the reaction Rh(acac)(CO)2(g) + 3 O2(g) → Rh(s) + 3 CO2(g) + 4 CO(g) + 7/2 H2(g) (acac: acetylacetonate) was studied in RPBE//rev-vdW-DF2 (remark: this method missed its lab check, putting depositions too far uphill), where its electronic reaction energy equals -7.64 eV, its reaction free energy with each gas at 1 bar (200 °C) equals -12.58 eV, its reaction free energy with each gas at 1 bar (300 °C) equals -13.43 eV and its reaction free energy with each gas at 1 bar (400 °C) equals -14.29 eV.

Co(CH2CHCH2) on the Al/Co-terminated (110) surface of CoAl was studied in RPBE//rev-vdW-DF2 (remark: the same calculation in rev-vdW-DF2 missed its lab check; the program warned about an electronic state), where its formation energy (against Co(s), CH4(g) and H2(g)) equals 3.57 eV.

the gas-phase dissociation CH2FCF2⁺ → CF2⁺ + CH2F (parent molecule: 1,1,2-trifluoroethyl radical) was studied in ωB97M-V//ωB97X-D3(BJ) (remark: not checked against measurements), where its dissociation energy at 0 K equals 5.54 eV.

the gas-phase reaction Al(NEtMe)3 + H2S → Al(NEtMe)2(SH) + HNEtMe was studied in transition-state theory on r2SCAN-D4//PBE0-D3(BJ) (remark: not checked against measurements; the reactants first form a complex; the barrier from the reactants' complex may be much higher), where its log10 of the rate per molecule in s⁻¹ under 100 Pa of the co-reactant (200 °C) equals 4.6, its log10 of the rate per molecule in s⁻¹ under 100 Pa of the co-reactant (300 °C) equals 4.1 and its log10 of the rate per molecule in s⁻¹ under 100 Pa of the co-reactant (400 °C) equals 3.8.

Within r2SCAN+rVV10 on r2SCAN geometries, an interstitial Sn atom in a-SiOₓ (x = 1.5) (net charge +1, Fermi energy at midgap, cell average over ground-state sites) (remark: not checked against measurements; the glass is a bond-switching model) is found to have a solution energy (against bulk Sn) of 2.55 eV and a solution energy (against a free Sn atom) of -0.84 eV.

the MnP-type NiSi(010) / about 5 Å of melt-quenched TaN / MnP-type NiSi(010) junction (lowest-E of 3 small models, layers in order from the bottom up, parallel close-packed rows) was studied in LAK + Landauer transport (remark: the same calculation in r2SCAN missed its lab check on sharp joins of pure metals; a learned potential made the glass; the film has reacted with the leads), where its specific resistance equals 4.93 fΩ m², its mean electron reflection probability equals 73.5 % and its Landauer conductance per area equals 0.1491 ×10¹⁵ S/m².

Within LDA, layered hexagonal (held flat) GaN with Zn on 4.17% of the cation sites and Ti on 4.17% of the cation sites (stress-free, one quasi-random Ga44Zn2Ti2N48 cell) (remark: not checked against measurements) is found to have an energy relative to the wurtzite phase of 430.1 meV per formula unit.

Within r2SCAN, an In atom (bonded to 6 O; to 5 O without the defect; 1.95 Å from the defect) at an O vacancy (charge +2; the missing O was bonded to 2 In and 2 Zn; nearest metals In at 2.0 Å, Zn at 2.3 Å, Zn at 2.3 Å, In at 3.0 Å and Zn at 3.4 Å) in amorphous In-Ga-Zn oxide (In:Ga:Zn = 3:1:1) (remark: such values missed their lab check, which had only other elements; a learned potential made the glass; includes a lasting rearrangement of the glass) is found to have a quadrupole coupling C_Q of ¹¹⁵In of -287 MHz and a field-gradient asymmetry η of 0.69.

Within RPBE//r2SCAN+rVV10, the reaction Pb (adatom) + Ge (top layer) → Pb (top layer) + Ge (adatom) (incorporation of an adatom) on clean (001) surface of germanium with 2×1 periodicity (lateral cell area of 2.56 nm²) (remark: not checked against measurements) is found to have an incorporation energy (negative if favourable) of 0.22 eV.

Within HSE06 at r2SCAN's lattice, the C interstitial in wurtzite AlN in #186 (defect charge +4, point group C3v) is found to have a mean distance from C to 3 N neighbours (for the defect's C) of 1.375 Å.

an isolated pair of neutral H and Ba atoms (lowest electronic state found, head-on collision, by centre-of-mass energy) was studied in scalar-relativistic PBE0 (remark: not checked against measurements), where its distance of closest approach (at 1000 eV) equals 0.2157 Å and its distance of closest approach (at 3000 eV) equals 0.115 Å.

gaseous PH2(NH2) was studied in PBE0-D3(BJ), where its shortest P-H distance (centre to ligand) equals 1.419 Å, its longest P-H distance (centre to ligand) equals 1.429 Å, its P-N distance (centre to ligand) equals 1.703 Å, its intrinsic atomic orbital charge on the central P equals 0.36 e and its Bader charge on the central P equals 1.76 e.